Relaxed structures from a DFT study of Al on Si's site next to Mg on Si's site in SiC (P63mc)

They can include metastable forms and reference structures, such as a clean host or a free molecule. Learned potentials proposed many of the starting structures, and made any amorphous part.

A periodic cell (AlC200MgSi198, charge -2, net moment 1 μB), relaxed in HSE06:
400
Lattice="15.3638 0 0 -7.6819 13.3055 0 0 0 20.1123" pbc="T T T"
Si -0.001 0.001 0.002
Si 6.145 0.001 -0.001
Si 12.292 0.001 0.002
Si -1.537 2.661 0.001
Si 1.536 2.662 0.001
Si 4.61 2.663 0
Si 7.681 2.663 0
Si 10.755 2.662 0.001
Si 3.073 5.323 0.001
Si 6.145 5.323 0
Si 9.217 5.323 0.001
Si -4.61 7.983 -0.002
Si 1.537 7.983 -0.002
Si 4.609 7.984 0.001
Si 7.681 7.984 0.001
Si -6.146 10.643 -0.001
Si 3.073 10.643 -0.001
Si 6.145 10.644 0.003
C 0 0.001 1.884
C 3.075 0.001 1.878
C 6.145 0.001 1.882
C 9.215 0.001 1.878
C 12.29 0.001 1.884
C -1.537 2.664 1.882
C 1.536 2.662 1.884
C 4.61 2.663 1.883
C 7.681 2.663 1.883
C 10.754 2.662 1.884
C -3.075 5.326 1.878
C 0.002 5.326 1.878
C 3.074 5.324 1.884
C 6.145 5.324 1.885
C 9.217 5.324 1.884
C -4.611 7.985 1.881
C -1.537 7.986 1.878
C 1.538 7.985 1.881
C 4.609 7.985 1.885
C 7.681 7.985 1.885
C -6.145 10.643 1.88
C -3.073 10.645 1.881
C 0 10.645 1.881
C 3.072 10.643 1.88
C 6.145 10.645 1.886
Si -0.002 1.776 2.522
Si 3.073 1.774 2.513
Si 6.145 1.775 2.515
Si 9.218 1.774 2.513
Si 12.293 1.776 2.522
Si -1.537 4.44 2.511
Si 1.536 4.436 2.515
Si 4.609 4.436 2.517
Si 7.682 4.436 2.517
Si 10.755 4.437 2.515
Si -3.073 7.1 2.51
Si 0 7.1 2.51
Si 3.072 7.098 2.516
Si 6.145 7.098 2.517
Si 9.218 7.098 2.516
Si -4.609 9.759 2.513
Si -1.537 9.759 2.513
Si 1.536 9.759 2.513
Si 4.609 9.76 2.517
Si 7.682 9.76 2.517
Si -6.142 12.419 2.51
Si -3.073 12.42 2.513
Si 0 12.42 2.513
Si 3.069 12.419 2.51
Si 6.145 12.421 2.521
C -0.002 1.778 4.406
C 3.077 1.773 4.397
C 6.145 1.775 4.403
C 9.214 1.773 4.397
C 12.293 1.778 4.406
C 1.537 4.438 4.401
C 4.609 4.437 4.406
C 7.682 4.437 4.406
C 10.754 4.438 4.401
C -1.537 4.451 4.387
C -3.074 7.106 4.394
C 0.001 7.106 4.394
C 3.073 7.099 4.406
C 6.145 7.098 4.407
C 9.218 7.099 4.406
C -4.608 9.759 4.401
C -1.537 9.761 4.401
C 1.535 9.759 4.401
C 4.609 9.76 4.407
C 7.682 9.76 4.407
C -6.135 12.415 4.387
C -3.07 12.419 4.401
C -0.003 12.419 4.401
C 3.062 12.415 4.387
C 6.145 12.422 4.406
Si 3.074 0 5.028
Si 6.145 0.001 5.028
Si 9.216 0 5.028
Si 1.537 2.658 5.027
Si 4.608 2.661 5.029
Si 7.683 2.661 5.029
Si 10.754 2.658 5.027
Si -3.071 5.332 5.022
Si -0.002 5.332 5.022
Si 3.07 5.322 5.032
Si 6.145 5.323 5.031
Si 9.221 5.322 5.032
Si -4.608 7.987 5.028
Si -1.537 7.987 5.025
Si 1.535 7.987 5.027
Si 4.608 7.987 5.031
Si 7.683 7.987 5.031
Si -6.142 10.649 5.028
Si -3.072 10.646 5.026
Si -0.001 10.646 5.026
Si 3.069 10.649 5.028
Si 6.145 10.653 5.034
Si -7.669 13.304 5.035
Si 4.596 13.304 5.035
Si -1.537 2.683 5.051
C 3.092 0.001 6.912
C 6.145 0.001 6.912
C 9.199 0.001 6.912
C 1.548 2.656 6.895
C 4.613 2.662 6.911
C 7.678 2.662 6.911
C 10.743 2.656 6.895
C -1.536 2.769 6.901
C 3.074 5.324 6.915
C 6.145 5.324 6.914
C 9.217 5.324 6.915
C -3.083 5.354 6.891
C 0.01 5.354 6.891
C -4.611 7.99 6.91
C -1.537 7.991 6.908
C 1.538 7.99 6.91
C 4.609 7.985 6.915
C 7.681 7.986 6.915
C -6.137 10.634 6.911
C -3.071 10.646 6.911
C -0.002 10.646 6.911
C 3.064 10.634 6.911
C 6.145 10.65 6.918
C -7.602 13.265 6.878
C 4.529 13.265 6.878
Si 1.538 0.881 7.532
Si 4.613 0.888 7.541
Si 7.678 0.888 7.541
Si 10.752 0.881 7.532
Al 13.827 0.899 7.507
Si 3.07 3.544 7.546
Si 6.145 3.548 7.543
Si 9.221 3.544 7.546
Si 0.02 3.578 7.538
Si 12.271 3.578 7.538
Si -1.536 6.208 7.534
Si 1.535 6.218 7.544
Si 4.608 6.21 7.544
Si 7.683 6.211 7.544
Si 10.756 6.218 7.544
Si -3.073 8.872 7.54
Si 0 8.872 7.54
Si 3.069 8.872 7.541
Si 6.145 8.879 7.543
Si 9.222 8.872 7.541
Si -4.607 11.534 7.539
Si -1.537 11.533 7.54
Si 1.534 11.534 7.539
Si 4.595 11.544 7.534
Si 7.696 11.544 7.534
C 13.827 0.623 9.448
C 1.545 0.888 9.434
C 4.615 0.886 9.435
C 7.676 0.886 9.435
C 10.746 0.888 9.434
C 3.113 3.545 9.437
C 6.146 3.55 9.434
C 9.178 3.545 9.437
C 0.176 3.641 9.352
C 12.115 3.641 9.352
C -1.536 6.207 9.426
C 1.553 6.243 9.435
C 4.612 6.213 9.435
C 7.679 6.214 9.435
C 10.738 6.243 9.435
C -3.072 8.873 9.433
C -0.001 8.873 9.433
C 3.074 8.875 9.434
C 6.145 8.872 9.435
C 9.217 8.875 9.434
C -4.604 11.532 9.434
C -1.536 11.532 9.434
C 1.531 11.532 9.434
C 4.593 11.51 9.434
C 7.698 11.51 9.434
Mg -1.536 2.697 10.01
Si 1.547 2.683 10.035
Si 10.744 2.683 10.035
Si 0.02 5.313 10.034
Si 3.072 5.322 10.048
Si 9.219 5.322 10.048
Si 12.271 5.313 10.034
Si -1.537 7.972 10.048
Si 3.074 0.005 10.053
Si 6.146 -0.001 10.054
Si 9.217 0.005 10.053
Si 4.62 2.663 10.055
Si 7.671 2.663 10.055
Si 6.146 5.323 10.052
Si -4.613 7.992 10.055
Si 1.54 7.992 10.055
Si 4.609 7.986 10.053
Si 7.682 7.986 10.053
Si -6.137 10.64 10.057
Si -3.071 10.644 10.053
Si -0.002 10.644 10.053
Si 3.064 10.64 10.057
Si 6.146 10.649 10.051
Si -7.649 13.282 10.089
Si 4.576 13.281 10.089
C 1.538 2.658 11.941
C 4.613 2.658 11.945
C 7.678 2.658 11.945
C 10.753 2.658 11.941
C -0.001 5.317 11.938
C 3.073 5.321 11.941
C 6.146 5.322 11.942
C 9.218 5.321 11.941
C 12.292 5.317 11.937
C -4.608 7.984 11.944
C -1.536 7.98 11.94
C 1.535 7.984 11.944
C 4.609 7.984 11.942
C 7.682 7.984 11.942
C -6.14 10.642 11.947
C -3.071 10.643 11.943
C -0.002 10.643 11.943
C 3.067 10.642 11.947
C 6.145 10.646 11.943
C -4.605 13.303 11.945
C -1.536 13.303 11.944
C 1.532 13.303 11.945
C -7.665 13.296 11.972
C 4.592 13.296 11.972
C 13.827 2.639 12.11
Si -0.009 1.779 12.589
Si 3.067 1.776 12.566
Si 6.146 1.773 12.571
Si 9.224 1.776 12.566
Si 12.3 1.779 12.589
Si -1.536 4.407 12.573
Si 1.53 4.428 12.563
Si 4.607 4.434 12.566
Si 7.684 4.434 12.566
Si 10.761 4.428 12.563
Si -3.071 7.083 12.563
Si -0.002 7.083 12.563
Si 3.071 7.093 12.566
Si 6.145 7.096 12.566
Si 9.22 7.093 12.566
Si -4.607 9.753 12.571
Si -1.536 9.751 12.566
Si 1.534 9.754 12.571
Si 4.608 9.759 12.568
Si 7.683 9.759 12.568
Si -6.139 12.415 12.583
Si -3.072 12.418 12.569
Si -0.001 12.418 12.569
Si 3.066 12.416 12.583
Si 6.145 12.423 12.574
C 0.02 1.762 14.492
C 3.077 1.772 14.465
C 6.145 1.772 14.466
C 9.214 1.772 14.465
C 12.271 1.762 14.492
C -1.537 4.45 14.481
C 1.536 4.432 14.464
C 4.609 4.434 14.462
C 7.682 4.434 14.462
C 10.755 4.432 14.464
C -3.074 7.095 14.461
C 0.001 7.096 14.461
C 3.073 7.095 14.462
C 6.145 7.096 14.461
C 9.218 7.095 14.462
C -4.608 9.755 14.465
C -1.536 9.755 14.462
C 1.535 9.755 14.465
C 4.609 9.757 14.464
C 7.682 9.757 14.464
C -6.138 12.412 14.475
C -3.071 12.416 14.464
C -0.002 12.416 14.464
C 3.065 12.412 14.475
C 6.145 12.419 14.472
Si 3.075 0 15.085
Si 9.216 0 15.085
Si 1.539 2.657 15.09
Si 4.609 2.66 15.081
Si 7.682 2.66 15.081
Si 10.751 2.657 15.09
Si 13.827 2.658 15.066
Si -3.071 5.321 15.085
Si -0.002 5.321 15.085
Si 3.07 5.319 15.08
Si 6.145 5.321 15.08
Si 9.221 5.319 15.08
Si -4.607 7.98 15.08
Si -1.537 7.979 15.078
Si 1.534 7.98 15.08
Si 4.608 7.982 15.08
Si 7.682 7.982 15.08
Si -6.143 10.641 15.086
Si -3.072 10.642 15.082
Si -0.001 10.642 15.082
Si 3.07 10.641 15.086
Si 6.145 10.646 15.084
Si -7.676 13.304 15.092
Si -1.536 13.304 15.083
Si 4.603 13.304 15.092
C 3.074 0 16.973
C 6.145 0 16.97
C 9.217 0 16.973
C -1.537 2.66 16.968
C 1.541 2.662 16.978
C 4.61 2.662 16.97
C 7.681 2.662 16.97
C 10.75 2.662 16.978
C 0.003 5.323 16.974
C 3.074 5.322 16.97
C 6.145 5.322 16.969
C 9.217 5.322 16.97
C 12.288 5.323 16.974
C -4.61 7.982 16.969
C -1.537 7.982 16.968
C 1.537 7.982 16.969
C 4.609 7.982 16.969
C 7.681 7.982 16.969
C -3.072 10.643 16.969
C -0.001 10.643 16.969
C 3.073 10.642 16.973
C 6.145 10.642 16.972
C 9.218 10.642 16.973
C 4.608 13.3 16.979
C 7.683 13.3 16.979
Si 1.536 0.887 17.601
Si 4.609 0.888 17.598
Si 7.681 0.888 17.598
Si 10.755 0.887 17.601
Si 13.827 0.888 17.599
Si -0.002 3.546 17.597
Si 3.073 3.549 17.601
Si 6.145 3.548 17.597
Si 9.217 3.549 17.601
Si 12.292 3.546 17.597
Si -1.537 6.207 17.597
Si 1.537 6.208 17.598
Si 4.609 6.209 17.597
Si 7.682 6.209 17.597
Si 10.754 6.208 17.598
Si -3.073 8.869 17.596
Si 0 8.869 17.596
Si 3.073 8.868 17.597
Si 6.145 8.869 17.598
Si 9.218 8.868 17.598
Si -4.609 11.531 17.598
Si -1.537 11.531 17.597
Si 1.536 11.531 17.598
Si 4.609 11.53 17.602
Si 7.681 11.53 17.602
C 1.537 0.887 19.492
C 4.61 0.889 19.489
C 7.681 0.889 19.489
C 10.754 0.887 19.492
C 13.827 0.887 19.491
C 0 3.548 19.49
C 3.074 3.55 19.492
C 6.145 3.55 19.489
C 9.217 3.55 19.492
C 12.291 3.548 19.49
C -1.537 6.21 19.488
C 1.538 6.21 19.489
C 4.61 6.21 19.49
C 7.681 6.21 19.49
C 10.752 6.21 19.489
C -3.074 8.87 19.487
C 0 8.87 19.487
C 3.073 8.869 19.488
C 6.145 8.87 19.491
C 9.217 8.869 19.488
C -4.609 11.531 19.489
C -1.537 11.532 19.489
C 1.536 11.531 19.489
C 4.609 11.53 19.493
C 7.681 11.53 19.493
Si 3.073 0.001 20.11
Si 9.217 0.001 20.11
Si -3.074 5.322 20.109
Si 0.001 5.322 20.109
Si -1.537 7.983 20.108
Si -3.073 10.644 20.11
Si 0 10.644 20.11

A periodic cell (AlC200MgSi198, net moment 3 μB), relaxed in DD-r2SCAN (15.1% exact exchange):
400
Lattice="15.3472 0 0 -7.6736 13.291 0 0 0 20.0951" pbc="T T T"
Si 4.605 2.66 -0.001
Si 7.673 2.66 -0.001
Si 3.07 5.318 -0.001
Si 6.139 5.317 -0.001
Si 9.207 5.318 -0.001
Si 4.604 7.975 -0.001
Si 7.673 7.975 -0.001
Si 6.139 10.632 -0.002
C 0.001 0.001 1.881
C 3.072 0.002 1.878
C 6.139 0.002 1.881
C 9.205 0.002 1.878
C 12.276 0.001 1.881
C -1.535 2.662 1.88
C 1.536 2.66 1.882
C 4.605 2.66 1.883
C 7.673 2.66 1.883
C 10.742 2.66 1.882
C -3.073 5.321 1.876
C 0.003 5.321 1.876
C 3.07 5.318 1.883
C 6.139 5.318 1.884
C 9.207 5.318 1.883
C -4.606 7.977 1.88
C -1.535 7.978 1.879
C 1.536 7.977 1.88
C 4.604 7.975 1.884
C 7.673 7.975 1.884
C -6.139 10.631 1.878
C -3.069 10.634 1.88
C -0.001 10.634 1.88
C 3.069 10.631 1.878
C 6.139 10.633 1.883
Si 0.001 1.775 2.504
Si 3.071 1.773 2.508
Si 6.139 1.773 2.51
Si 9.206 1.773 2.508
Si 12.276 1.775 2.504
Si -1.535 4.441 2.493
Si 1.535 4.433 2.509
Si 4.604 4.432 2.512
Si 7.673 4.432 2.512
Si 10.742 4.433 2.509
Si -3.07 7.093 2.505
Si 0 7.093 2.505
Si 3.069 7.09 2.511
Si 6.139 7.089 2.512
Si 9.208 7.09 2.511
Si -4.603 9.748 2.507
Si -1.535 9.749 2.508
Si 1.533 9.748 2.507
Si 4.604 9.747 2.51
Si 7.674 9.747 2.51
Si -6.133 12.403 2.497
Si -3.068 12.406 2.508
Si -0.002 12.406 2.508
Si 3.063 12.403 2.497
Si 6.139 12.404 2.505
C 0 1.776 4.398
C 3.071 1.773 4.399
C 6.139 1.773 4.401
C 9.207 1.773 4.398
C 12.277 1.776 4.398
C 1.534 4.433 4.399
C 4.604 4.432 4.402
C 7.673 4.432 4.402
C 10.743 4.433 4.399
C -1.535 4.457 4.375
C -3.07 7.098 4.393
C 0 7.098 4.393
C 3.069 7.091 4.402
C 6.139 7.09 4.403
C 9.208 7.091 4.402
C -4.602 9.748 4.397
C 1.532 9.748 4.397
C 4.604 9.748 4.402
C 7.674 9.748 4.402
C -1.535 9.75 4.399
C -6.124 12.399 4.381
C -3.067 12.406 4.398
C -0.003 12.406 4.398
C 3.054 12.399 4.381
C 6.139 12.405 4.397
Si 3.074 0.001 5.018
Si 6.139 0.002 5.02
Si 9.203 0.001 5.018
Si -1.535 2.682 4.984
Si 1.539 2.661 5.02
Si 4.605 2.66 5.023
Si 7.672 2.66 5.023
Si 10.739 2.661 5.02
Si -3.073 5.329 5.012
Si 0.003 5.329 5.012
Si 3.07 5.319 5.024
Si 6.139 5.317 5.024
Si 9.208 5.319 5.024
Si -4.605 7.978 5.02
Si -1.535 7.98 5.019
Si 1.535 7.978 5.02
Si 4.604 7.975 5.024
Si 7.673 7.975 5.024
Si -6.136 10.631 5.018
Si -3.069 10.635 5.021
Si -0.001 10.635 5.021
Si 3.066 10.631 5.018
Si 6.139 10.633 5.024
Si -7.663 13.286 4.993
Si 4.593 13.286 4.993
C -1.535 2.911 6.827
C -7.504 13.193 6.838
C 4.434 13.193 6.838
C 6.139 -0.001 6.905
C 1.545 2.661 6.901
C 4.608 2.66 6.907
C 7.67 2.66 6.907
C 10.732 2.661 6.901
C 3.072 5.319 6.908
C 6.139 5.317 6.908
C 9.205 5.319 6.908
C -3.079 5.354 6.89
C 0.009 5.354 6.89
C -4.603 7.981 6.903
C -1.535 7.983 6.903
C 1.533 7.981 6.903
C 4.604 7.973 6.909
C 7.673 7.973 6.909
C -6.124 10.617 6.903
C -3.067 10.634 6.905
C -0.003 10.634 6.905
C 3.054 10.617 6.903
C 6.139 10.628 6.912
C -4.583 13.288 6.903
C 1.513 13.288 6.903
Si 1.564 0.898 7.548
Si 4.614 0.892 7.541
Si 7.663 0.892 7.541
Si 10.713 0.898 7.548
Si 3.078 3.548 7.542
Si 6.139 3.547 7.539
Si 9.199 3.548 7.542
Si -1.535 6.214 7.536
Si 1.545 6.216 7.541
Si 4.606 6.202 7.539
Si 7.671 6.202 7.539
Si 10.732 6.216 7.541
Si -3.069 8.864 7.537
Si -0.001 8.864 7.537
Si 3.068 8.852 7.54
Si 6.139 8.854 7.541
Si 9.209 8.852 7.54
Si -4.599 11.517 7.539
Si -1.535 11.519 7.537
Si 1.529 11.517 7.539
Si 4.594 11.49 7.548
Si 7.683 11.49 7.548
Mg 13.812 0.932 7.565
Si 0.047 3.591 7.552
Si 12.23 3.591 7.552
C 1.54 0.886 9.432
C 4.608 0.887 9.429
C 7.67 0.887 9.429
C 10.737 0.886 9.432
C 3.089 3.544 9.429
C 6.139 3.545 9.428
C 9.188 3.544 9.429
C 0.086 3.599 9.392
C 12.191 3.599 9.392
C -1.535 6.204 9.423
C 1.546 6.222 9.428
C 4.606 6.203 9.428
C 7.671 6.203 9.428
C 10.732 6.222 9.428
C -3.07 8.863 9.426
C 0 8.863 9.426
C 3.069 8.859 9.428
C 6.139 8.857 9.429
C 9.208 8.859 9.428
C -4.602 11.518 9.428
C -1.535 11.52 9.427
C 1.532 11.518 9.428
C 4.591 11.496 9.432
C 7.686 11.496 9.432
C 13.812 0.796 9.651
Al -1.535 2.718 10.044
Si 1.54 2.673 10.046
Si 10.737 2.673 10.046
Si 0.014 5.322 10.041
Si 3.071 5.318 10.048
Si 6.139 5.316 10.05
Si 9.206 5.318 10.048
Si 12.263 5.322 10.041
Si -1.535 7.972 10.047
Si -3.068 10.632 10.05
Si -0.002 10.632 10.05
Si 3.075 0 10.052
Si 6.139 -0.001 10.051
Si 9.203 0 10.052
Si 4.61 2.66 10.052
Si 7.667 2.66 10.052
Si -4.606 7.979 10.051
Si 1.536 7.979 10.051
Si 4.603 7.973 10.051
Si 7.674 7.973 10.051
Si -6.13 10.622 10.053
Si 3.06 10.622 10.053
Si 6.139 10.626 10.054
Si -7.641 13.255 10.08
Si 4.571 13.255 10.08
C 6.139 -0.001 11.934
C 1.535 2.657 11.934
C 4.605 2.657 11.935
C 7.672 2.657 11.935
C 10.743 2.657 11.934
C -3.07 5.316 11.931
C 0 5.316 11.931
C 3.069 5.316 11.933
C 6.139 5.316 11.933
C 9.208 5.316 11.933
C -4.603 7.974 11.934
C -1.535 7.974 11.932
C 1.533 7.974 11.934
C 4.603 7.974 11.934
C 7.674 7.974 11.934
C -6.135 10.629 11.937
C -3.069 10.632 11.934
C -0.001 10.632 11.934
C 3.065 10.629 11.937
C 6.139 10.631 11.936
C -4.601 13.289 11.936
C 1.531 13.289 11.936
C 13.812 2.652 12.026
C -7.66 13.28 11.964
C 4.59 13.28 11.964
Si -0.005 1.775 12.575
Si 3.067 1.773 12.562
Si 6.139 1.772 12.563
Si 9.21 1.773 12.562
Si 12.282 1.775 12.575
Si -1.535 4.423 12.57
Si 1.531 4.428 12.56
Si 4.603 4.429 12.561
Si 7.674 4.429 12.561
Si 10.746 4.428 12.56
Si -3.069 7.084 12.56
Si -0.001 7.084 12.56
Si 3.068 7.087 12.561
Si 6.139 7.087 12.561
Si 9.209 7.087 12.561
Si -4.601 9.743 12.564
Si -1.535 9.744 12.561
Si 1.531 9.743 12.564
Si 4.602 9.745 12.563
Si 7.675 9.745 12.563
Si -6.128 12.398 12.576
Si -3.068 12.404 12.563
Si -0.002 12.404 12.563
Si 3.058 12.398 12.576
Si 6.139 12.402 12.571
C 0.008 1.766 14.468
C 3.071 1.771 14.453
C 6.139 1.771 14.453
C 9.206 1.771 14.453
C 12.269 1.766 14.468
C -1.535 4.438 14.464
C 1.534 4.429 14.453
C 4.604 4.43 14.451
C 7.673 4.43 14.451
C 10.743 4.429 14.453
C -3.07 7.088 14.451
C 0 7.088 14.451
C 3.069 7.088 14.451
C 6.139 7.088 14.451
C 9.208 7.088 14.451
C -4.603 9.745 14.453
C -1.535 9.746 14.451
C 1.533 9.745 14.453
C 4.603 9.746 14.453
C 7.674 9.746 14.453
C -6.134 12.4 14.462
C -3.068 12.404 14.453
C -0.002 12.404 14.453
C 3.064 12.4 14.462
C 6.139 12.403 14.46
Si 3.072 0 15.075
Si 6.139 -0.001 15.072
Si 9.205 0 15.075
Si -1.535 2.657 15.069
Si 1.536 2.656 15.076
Si 4.604 2.658 15.072
Si 7.673 2.658 15.072
Si 10.741 2.656 15.076
Si -3.069 5.317 15.074
Si -0.001 5.317 15.074
Si 3.068 5.315 15.071
Si 6.139 5.315 15.071
Si 9.209 5.315 15.071
Si -4.603 7.973 15.071
Si -1.535 7.973 15.07
Si 1.533 7.973 15.071
Si 4.604 7.973 15.071
Si 7.674 7.973 15.071
Si -6.137 10.63 15.075
Si -3.069 10.632 15.072
Si -0.001 10.632 15.072
Si 3.067 10.63 15.075
Si 6.139 10.632 15.074
Si -7.67 13.289 15.078
Si 4.6 13.289 15.078
C 3.07 0 16.958
C 6.139 0 16.956
C 9.207 0 16.958
C -1.535 2.658 16.958
C 1.537 2.659 16.96
C 4.604 2.659 16.956
C 7.673 2.659 16.956
C 10.74 2.659 16.96
C 0.001 5.317 16.959
C 3.07 5.316 16.956
C 6.139 5.316 16.956
C 9.207 5.316 16.956
C 12.276 5.317 16.959
C -4.605 7.974 16.955
C -1.535 7.974 16.955
C 1.535 7.974 16.955
C 4.604 7.974 16.956
C 7.673 7.974 16.956
C -6.139 10.631 16.958
C -3.069 10.633 16.956
C -0.001 10.633 16.956
C 3.069 10.631 16.958
C 6.139 10.631 16.958
C -7.673 13.288 16.961
C 4.603 13.288 16.961
Si 1.535 0.886 17.584
Si 4.605 0.887 17.583
Si 7.672 0.887 17.583
Si 10.742 0.886 17.584
Si 13.812 0.886 17.584
Si 0 3.544 17.583
Si 3.07 3.545 17.585
Si 6.139 3.545 17.583
Si 9.207 3.545 17.585
Si 12.277 3.544 17.583
Si -1.535 6.202 17.582
Si 1.536 6.202 17.583
Si 4.604 6.202 17.583
Si 7.673 6.202 17.583
Si 10.742 6.202 17.583
Si -3.07 8.86 17.582
Si 0 8.86 17.582
Si 3.069 8.859 17.583
Si 6.139 8.859 17.584
Si 9.208 8.859 17.583
Si -4.604 11.518 17.583
Si -1.535 11.519 17.583
Si 1.534 11.518 17.583
Si 4.604 11.517 17.585
Si 7.673 11.517 17.585
C 1.535 0.887 19.474
C 4.605 0.888 19.473
C 7.672 0.888 19.473
C 10.742 0.887 19.474
C 13.812 0.887 19.474
C 0 3.545 19.473
C 3.07 3.546 19.475
C 6.139 3.546 19.474
C 9.207 3.546 19.475
C 12.277 3.545 19.473
C -1.535 6.204 19.472
C 1.537 6.204 19.472
C 4.604 6.203 19.474
C 7.673 6.203 19.474
C 10.741 6.204 19.472
C -3.07 8.861 19.472
C 0 8.861 19.472
C 3.07 8.86 19.472
C 6.139 8.86 19.474
C 9.207 8.86 19.472
C -4.604 11.519 19.473
C -1.535 11.52 19.473
C 1.534 11.519 19.473
C 4.604 11.518 19.475
C 7.673 11.518 19.475
Si 0 0 20.091
Si 3.071 0.001 20.09
Si 6.139 0.001 20.092
Si 9.206 0.001 20.09
Si 12.277 0 20.091
Si -1.535 2.659 20.09
Si 1.535 2.66 20.092
Si 10.742 2.66 20.092
Si -3.072 5.318 20.088
Si 0.002 5.318 20.088
Si -4.605 7.975 20.092
Si -1.535 7.976 20.09
Si 1.535 7.975 20.092
Si -6.139 10.631 20.09
Si -3.07 10.633 20.091
Si 0 10.633 20.091
Si 3.069 10.631 20.09
